Calculated properties

When Ta₃W₄ (I4/mmm, #139) is calculated with PET-MAD-S 1.6 (machine-learned potential), the E_f is -0.07 eV/atom.

When the (110) surface of Ag7Cu3 (P4/mmm) (8.1 Å film) is calculated with HSE06 (remark: doubtful: it includes the strain energy of another functional's geometry), the surface energy γ is 0.96 J m⁻².

When Vac_{S}⁰ in Pt₃TeSSe₄ (P3m1, #156) (36-atom cell) is calculated with vdW-DF-cx, the D(E) averaged from about 0.4 eV below to about 0.4 eV above EF is 0.291 states/eV per atom.

When a (010)-oriented surface of Ca₂SnSe₄ (Pbam, #55) (5.8 Å film) is calculated with HSEsol, the EA is 3.97 eV.

When a neutral Sc-on-Fe antisite in Sc2FeAu (P4/mmm) (32-atom cell, from the pure elements) is calculated with PBEsol, the formation energy is 1.29 eV.

We ran HSE06 on the (100) surface of MgCo2B2 (I4/mmm) (6.9 Å film) (remark: doubtful: it includes the strain energy of another functional's geometry) and found that its surface energy γ is 2.57 J m⁻².

When Zn substituting for Cu in CuAlSe2 (P42/m) (1 in 8) is calculated with r2SCAN+D3(BJ)-ATM (remark: doubtful: it includes the strain energy of another functional's geometry), the substitutional energy is 1.08 eV.

We ran rVV10 on a 2D sheet of Mo₂VSe₅Te (Cm, #8) (1 layer) and found that its magnetic moment per atom is 0.11 μB per atom.

When K substituting for Cs in CsLiCdTe2 (I-4m2) (1 in 9) is calculated with r2SCAN+SOC (remark: doubtful: it includes the strain energy of another functional's geometry), the substitutional energy is 0.39 eV.

We ran PBEsol+SOC on RhCo (P4/mmm, #123) and found that its magnetic moment per atom is 1.07 μB per atom.

We ran LDA on a 2D sheet of In₂S₃ (Cmc2₁, #36) (1 layer) and found that its EA is 5.10 eV.

We ran r²SCAN on Vac_{La}⁰ (next to 2 As, 1 Ge and 3 Te) in La₆Ge₂AsTe₃ (P1̄, #2) (36-atom cell, from the pure elements) and found that its formation energy is 4.16 eV.

We ran HSE06 on a (112̄0)-oriented surface of hexagonal perovskite CsVCl₃ (7.2 Å film) (remark: not the ground state) and found that its calculated energy gap is 2.99 eV.

We ran r²SCAN on RbLi₂AcBi₂ (P3̄m1, #164) and found that its E_f is -0.86 eV/atom.

When the (10-10) surface of TaNiSi (P-62m) (5.3 Å film) is calculated with HISS, the vacuum work function is 3.85 eV.

When a 2D sheet of Ta₄WSe₁₀ (Cm, #8) (2 layers) is calculated with LDA, the vacuum work function is 5.58 eV.